monoclinic HfSbTe (C2/m), neutral V<sub>Hf</sub>, supercell of 30 atoms by PBEsol → near-Fermi-level density of states (DOS, window half-width ≈ 0.4 eV) 0.340 states/eV per atom
NbRu2Al (Fm-3m), Sb substituting for Ru, 25% Sb by SG4 → near-Fermi-level density of states (DOS, window half-width ≈ 0.4 eV) 0.512 states/eV per atom
Bi2Te3-type indium(III) telluride (R-3m), Hg<sub>In</sub>, 1 out of 14 by HSE06+D3(BJ) → near-Fermi-level density of states (DOS, window half-width ≈ 0.4 eV) 0.226 states/eV per atom
orthorhombic Au<sub>7</sub>Zn<sub>2</sub>Ga<sub>2</sub> (Imm2) by r2SCAN → near-Fermi-level density of states (DOS, window half-width ≈ 0.4 eV) 0.268 states/eV per atom
Ta3Mn (P4/mmm), V substituting for Ta (13-fold site), 1 in 24 by r²SCAN+SOC → near-Fermi-level density of states (DOS, window half-width ≈ 0.4 eV) 0.685 states/eV per atom
hexagonal YPd<sub>6</sub>Ga<sub>4</sub> (P-6m2), neutral V<sub>Ga</sub> (9-fold site), supercell of 33 atoms by r2SCAN → near-Fermi-level density of states (DOS, window half-width ≈ 0.4 eV) 0.381 states/eV per atom
Heusler NbCo<sub>2</sub>Ga, Sn<sub>Ga</sub>, 1 out of 8 by r²SCAN+rVV10 → near-Fermi-level density of states (DOS, window half-width ≈ 0.4 eV) 0.201 states/eV per atom, electron spin polarization in an energy window around E<sub>F</sub> 85.22 %, total spin magnetic moment of the cell 17 μ_B, maximum local spin moment 1.219 μ_B
rhombohedral Zr<sub>2</sub>TiMoC<sub>4</sub> (R3m) by OFR2 → near-Fermi-level density of states (DOS, window half-width ≈ 0.4 eV) 0.284 states/eV per atom
orthorhombic In<sub>6</sub>AsSb<sub>5</sub> (Amm2) by r2SCAN → near-Fermi-level density of states (DOS, window half-width ≈ 0.4 eV) 0.313 states/eV per atom
orthorhombic Y<sub>2</sub>Pt<sub>4</sub>ZnGa<sub>3</sub> (C222), In<sub>Ga</sub> (8-fold site), 1 out of 9 by PBEsol → near-Fermi-level density of states (DOS, window half-width ≈ 0.4 eV) 0.463 states/eV per atom
monoclinic Ta<sub>3</sub>RuSe<sub>8</sub> (Cm), neutral V<sub>Ta</sub> (site 1 of 2), supercell of 24 atoms by HSE06 → near-Fermi-level density of states (DOS, window half-width ≈ 0.4 eV) 0.409 states/eV per atom
monoclinic Mg<sub>5</sub>Sn<sub>2</sub> (C2/c), neutral V<sub>Mg</sub> (11-fold site), supercell of 28 atoms by HSE06 → near-Fermi-level density of states (DOS, window half-width ≈ 0.4 eV) 0.299 states/eV per atom